4H-SiC in #186, Al incorporated on the C sublattice, h configuration on the C sublattice, M(q = +1) = 2 μ_B, M(q = 0) = 1 μ_B | r²SCAN (remark: the same atoms are lower as another defect; the spin is unsure; such energies were too low in their lab check) | Eem for electron capture at q = +1 (vertical, if radiative): 1.25 eV | vertical absorption energy for exciting an electron from the defect at charge 0 to the conduction band: 1.95 eV | vertical transition energy for radiative hole capture, initial charge state 0: 0.66 eV | vertical optical transition energy for hole ionization at q = +1: 1.35 eV
*HCOOH → *HCOO + *H on Mo(321) predosed with bromine to 6.3 atoms nm⁻², 1.11 nm² surface supercell | harmonic transition-state theory on rev-vdW-DF2 (remark: this method missed its lab check on clean surfaces' barriers) | base-10 logarithm of the forward reaction rate constant in s⁻¹ at 200 °C: 11.3 | base-10 logarithm of the forward reaction rate constant in s⁻¹ at 300 °C: 11.8 | base-10 logarithm of the forward reaction rate constant in s⁻¹ at 400 °C: 12.1 | log10 of the backward rate constant in site⁻¹ s⁻¹ at 300 °C and unit coverages: 1.6
COOH adsorbed on Ru(10-15) precovered with 1.2 dmbd per nm², 1.69 nm² cell, dmbd: 2,3-dimethylbutadiene | rev-vdW-DF2 | adsorbate net charge from Bader charge analysis: -0.45 e | work function shift upon adsorption: 0.19 eV | ω_max of the adsorbate (harmonic): 3515 cm⁻¹
the gas-phase dissociative electron attachment e⁻ + ZnMe2(OMe2) → ZnMe(OMe2)⁻ (as loosely held pieces) + CH3 | CCSD(T)//ωB97X-D3(BJ) (remark: not checked against measurements) | thermodynamic threshold energy at 0 K: 2.48 eV
GaN, Cd–B complex (Cd_{Ga}–B_{Ga}), most favourable atomic arrangement for each defect charge | HSEsol (remark: not checked against measurements) | minimum principal component of the elastic dipole tensor for q = 0 (positive = expansive): -8.8 eV | middle principal value of the elastic dipole tensor Pij at q = 0 (positive = expands the crystal): -5.6 eV | maximum eigenvalue of the elastic dipole tensor Pij for q = 0 (positive = expansive): -4.0 eV
Pt in Fm-3m, S on Pt's site | PBEsol (remark: it may have changed its form; this method missed its lab check) | formation energy shift under -2% in-plane biaxial strain on (111), energetically preferred orientation: 9 meV | ΔE_form (-1% strain, uniaxial stress ∥ [100], most stable orientation): -17 meV
a-HfAl2O5, reaction Hf-O + H2 → Hf-H + H-O of one molecule with one Hf-O bond, via the lowest-energy TS located among the bonds studied | PBE0-D3(BJ) on r2SCAN+rVV10 geometries (remark: barely checked against measurements; a learned potential made the glass; probably about 0.2 eV too low, to judge by coupled cluster on molecules; the search is unsure in glasses with a metal; the attacked bond doesn't fully break; includes the molecule's move from another atom, where it may react more easily) | activation energy relative to the molecule's lowest-energy state next to the bond: 0.54 eV
h-BN in #194, Mg–C complex (Mg_{B}–C_{N}), at the measured lattice, charge +1, spin 1/2, about Cs symmetry, nucleus: N with 3 B at 1.44 to 1.45 Å, 2.45 Å from the atom with the most spin, mean of 2 alike, the higher in isotropic coupling's size of 2 such | r2SCAN on HSE06 geometries (remark: in a test radical the isotropic part was over 25% off the all-electron value) | ¹⁴N isotropic hyperfine coupling constant: 6.96 MHz | dipolar hyperfine coupling T of ¹⁴N (A∥ = A_iso + 2T): 2.17 MHz
MoOCl4 adsorbed on Si-terminated Mo3Si(110) precovered with 17.7 Mo per nm², 1.35 nm² surface supercell | rev-vdW-DF2 (remark: an adsorbed state may be short-lived; it may split as it lands) | adsorbate net charge from Bader charge analysis: -2.22 e | work function shift upon adsorption: 0.87 eV | ω_max of the adsorbate (harmonic): 491 cm⁻¹
single interstitial Ag atom in a-Ta2O5, average of the lowest-energy sites of the cells | PBEsol on r2SCAN geometries (remark: not checked against measurements; a learned potential made the glass; charge or spin leaves the guest in some cells; a charge between them is left out, as it didn't stay on the guest) | ε(1+/1-) − Ev: 3.04 eV
reaction RhCp(CO)2* + O* → RhCp(CO)* + CO2* on Rh(111) | harmonic transition-state theory on optB88-vdW//rev-vdW-DF2 (remark: the same calculation in rev-vdW-DF2 missed its lab check on barriers; an adsorbate's ring lies on the surface, and has nearly left its metal; a lower path, on which other bonds change too, may exist) | log10 of the backward rate constant in site⁻¹ s⁻¹ at 300 °C and unit coverages: 3.0
m-HfO2, Ta–N complex (Ta_{Hf}–N_{O}), oxygen site having 3 hafnium neighbours, mean distance 2.08 Å, excess of spin-up over spin-down worth 1 μB at charge +3 and 0 μB at charge +2, charge +2 relaxed to a metastable form | HISS (remark: one charge is never the lowest (negative U); the pair isn't bound at some charges; such values missed their lab check) | Franck–Condon shift dFC in charge state +3, from the geometry of charge state +2: 1.41 eV | mean number of phonons emitted (Huang–Rhys factor) on relaxing in charge state +3 from the charge +2 geometry: 37 | accepting-mode phonon energy ħΩ for charge state +3, along the +3/+2 configuration coordinate: 33 meV | Franck–Condon shift dFC in charge state +2, from the geometry of charge state +3: 1.38 eV | mean number of phonons emitted (Huang–Rhys factor) on relaxing in charge state +2 from the charge +3 geometry: 37 | accepting-mode phonon energy ħΩ for charge state +2, along the +3/+2 configuration coordinate: 33 meV